Calculated properties

Ru<sub>3</sub>Co<sub>3</sub>Rh<sub>2</sub> [Pmm2]
functional: PBEsol
calculated energy gap: 0.00 eV

SnSTe [R3m], neutral point defect V<sub>S</sub> (site 1 of 2), pure-element reservoirs, 24-atom supercell
functional: r2SCAN
ΔE<sub>f</sub>: 1.45 eV

NbWMo<sub>2</sub>Se<sub>8</sub> [Imm2], neutral point defect V<sub>Se</sub> (site 1 of 4), supercell of 24 atoms
functional: r2SCAN+rVV10
average nearest-neighbor outward relaxation at the defect site: -0.121 angstrom
largest host-atom relaxation distance: 0.157 angstrom

SnZrBr<sub>6</sub> [C2/m], ultrathin sheet, 1L
functional: rVV10
ionization potential: 6.47 eV

diamond-cubic Ge [Fd-3m], Zn substituting for Ge, 1 in 54
functional: PBEsol
unit cell dimension a: 5.682 angstrom
average nearest-neighbor distance at the 4-coordinate dopant site: 2.388 angstrom
relative change in volume per atom: -0.263 %

MgHg<sub>2</sub>SeTe<sub>2</sub> [Cm], (010) surface, 9.0-Å-thick slab
functional: HSE06
electron affinity (EA): 3.97 eV

Na<sub>2</sub>AgAuPb<sub>2</sub>Se<sub>4</sub> [P-1]
functional: SevenNet-l3i5 (machine-learned potential)
bulk modulus K: 18 GPa

InGaS2 [Cm]
functional: mBEEF
hole effective mass m<sub>h</sub>* harmonically averaged over directions: 0.438 mₑ

AgCuAl<sub>2</sub>S<sub>4</sub> [I-42m], (100) surface, 10.6-Å-thick slab
functional: r2SCAN
average distance from each atom to its closest neighbor: 2.244 angstrom
film thickness measured between the outermost atomic centers: 11.04 angstrom
closest atom–atom distance: 2.077 angstrom

Pd<sub>4</sub>AuIn [C2/m], (100) surface, 8.4-Å-thick slab
functional: vdW-DF-C09
remark: doubtful
workfunction: 4.73 eV

MgTaIr<sub>2</sub> [P4/mmm]
functional: r2SCAN
density of electronic states g(E) within roughly 0.4 eV on either side of the Fermi level: 0.525 states/eV per atom

Ag<sub>2</sub>Cr<sub>2</sub>TiSe<sub>6</sub> [P-31m], (10-11) surface, 8.3-Å-thick slab
functional: PBEsol
ionization potential: 5.07 eV

TaW3SSe7 [Cm], neutral W vacancy (next to 2 S and 4 Se), 24-atom cell
functional: r2SCAN+D3(BJ)
remark: doubtful: the average over energy may be far from the value at the Fermi level itself, and can even change the other way
density of electronic states g(E) within roughly 0.4 eV on either side of the Fermi level: 0.364 states/eV per atom

Ir<sub>6</sub>Zn<sub>3</sub>AlGa<sub>2</sub> [Cmmm]
functional: PBEsol
bulk modulus K: 244 GPa

Hf3Se [I-4], (100) surface, 10.8 Å film
functional: MVS
workfunction: 3.22 eV

sodium yttrium oxide (NaYO<sub>2</sub>) [C2/c], neutral point defect H<sub>i</sub>, pure-element reservoirs, 32-atom supercell
functional: SOGGA
remark: doubtful: it includes the strain energy of another functional's geometry
ΔE<sub>f</sub>: 2.37 eV